When TaVNi8 (Pmmm) is calculated with r2SCAN, the mean atomic volume is 11 Å³/atom.